Calculated properties

r²SCAN+D4 run on ZrCl₂ (space group C2/m) finished: formation energy = -1.90 eV per atom; vs experiment: ZrCl2 (phase not stated): formation enthalpy = -120 kcal/mol (single crystal, 298.15 K)